Q: What does LDA (VWN) give for orthorhombic Ga4AgCu3Pt8 (Immm) (P = 2.5 GPa)?
A: The density of states N(E) averaged over approximately EF ± 0.4 eV is 0.262 states/eV per atom.

Task: estimate the SevenNet-l3i5 (machine-learned potential) result for Pb2ZrO4 (I4/mmm).
Answer: formation enthalpy -1.95 eV/atom

Q: What does LDA give for Mg2YPO6 (R3)?
A: The formation enthalpy is -3.04 eV/atom.

Task: estimate the PBEsol result for FePd2PtNi4 (Pmmm) (remark: doubtful: it relaxed to a cell whose proportions differ from the given one's by over 8%).
Answer: density of states N(E) averaged over approximately EF ± 0.4 eV 1.206 states/eV per atom, spin polarisation near the Fermi level -41.89 % and maximum atom-resolved spin moment 3.004 Bohr magnetons

Q: What does PBEsol give for Co6N (P-31m)?
A: The mass density is 8.916 g/cc, the average distance from each atom to its closest neighbor is 1.840 angstrom, the lattice parameter a is 4.367 angstrom, the lattice constant c is 4.145 angstrom and the average distance from the Co site to the atoms in its nearest-neighbour shell is 1.840 angstrom.

Task: estimate the HSE06 result for orthorhombic MgCaSrPAs (Cmc2_1) ((100) in-plane biaxial strain of +1.2%).
Answer: distance from magnesium to the furthest atom in its first coordination sphere 2.774 angstrom and strain perpendicular to the (100) plane -0.640 %

Task: estimate the GFN1-xTB (tight binding) result for tetragonal BP (boron phosphide) (P4_2/mnm).
Answer: effective mass of electrons 0.75 m_e
When BP (zincblende, F-43m) is measured, the electron mass is 0.67 m_e (300 K).

Task: estimate the HSE12s result for cubic CdUSr2O6 (Fm-3m).
Answer: computed band gap 4.12 eV

Q: What does HSEsol give for Sr2CaSe3 (Cmcm) (+3.38% shear strain between [001] and [010])?
A: The computed band gap is 2.52 eV.

Task: estimate the r2SCAN result for AgCd2GaO4 (Fmm2).
Answer: lattice parameter a 7.345 angstrom, b 7.345 angstrom, lattice constant c 8.874 angstrom, mass density 6.471 g/cc and average distance from each atom to its closest neighbor 2.007 angstrom

Q: What does HSE06 give for rhombohedral BiFeO3 (bismuth ferrite) (R3c) (remark: not the ground state; doubtful)?
A: The computed band gap is 1.88 eV.

Q: What does MACE-MPA-0 (machine-learned potential) give for trigonal ordered CdSe0.5Te0.5 (P3m1)?
A: The formation enthalpy is -0.55 eV/atom.

Q: What does rev-vdW-DF2 give for C2H8ClNOGe (P-1) (remark: doubtful)?
A: The hole conductivity effective mass (directional harmonic mean) is 5.927 m_e.

Task: estimate the PET-OMAD-S (machine-learned potential) result for chalcopyrite beryllium silicon nitride.
Answer: structural energy difference relative to the Pca21 form -104.8 meV/atom

Task: estimate the v2-sregTM result for TiMoS2Te2 (P3m1) (on the lattice of ZrMoS2Te2).
Answer: density of states N(E) averaged over approximately EF ± 0.2 eV 0.442 states/eV per atom

Task: estimate the PBEsol result for monoclinic SnHgGePAs (Pm).
Answer: formation enthalpy 0.01 eV/atom

Task: estimate the r2SCAN result for Ga2InPAs2 (P3m1) (+1.5% biaxial strain in the (0001) plane).
Answer: energy relative to the unstrained structure 4.872 meV/atom and ⟨σ∥⟩ (tension positive) 2.209 GPa

Q: What does HSE06 give for monoclinic WCuS4 (P2/c) (P = 2 GPa)?
A: The volume per atom is 18.2 Å3/atom.

Q: What does PET-OMAD-S (machine-learned potential) give for tetragonal InNa2H5 (P4/mmm) (remark: without LO-TO splitting)?
A: The highest-frequency Γ mode without LO–TO splitting is 1650 1/cm.

Q: What does r2SCAN give for orthorhombic Mg4SSe2Te (C222) (uniaxial strain ∥ [001]: -0.8%)?
A: The hole conductivity effective mass (directional harmonic mean) is 1.288 m_e, the energy relative to the unstrained structure is 0.149 meV/atom and the σ (uniaxial, tension positive) is -0.210 GPa.

Task: estimate the HSE06 result for rhombohedral Mg2Cd5Te7 (R3m) (uniaxial strain ∥ [0001]: -2.4%).
Answer: computed minimum direct energy gap 1.811 eV

Task: estimate the PBEsol result for monoclinic Ag2Mn (C2/m) (biaxially strained by +1.5% in the (010) plane, cell otherwise fixed).
Answer: density of states N(E) averaged over approximately EF ± 0.2 eV 0.568 states/eV per atom, maximum atom-resolved spin moment 3.836 Bohr magnetons, energy relative to the unstrained structure 4.692 meV/atom and ⟨σ∥⟩ (tension positive) 3.177 GPa

Task: estimate the HSE06 result for monoclinic GeSi5 (P2/c).
Answer: computed band gap 1.09 eV

Q: What does PBEsol+SOC give for cubic Ni2GeO4 (nickel germanate) (Fd-3m) (P = 7.5 GPa)?
A: The maximum atom-resolved spin moment is 1.539 Bohr magnetons and the largest orbital moment magnitude on any atom is 0.138 Bohr magnetons.
As measured, Ni2GeO4 (spinel, Fd-3m) at ambient pressure has an ordered moment of 2.2 μB (for Ni, neutron diffraction).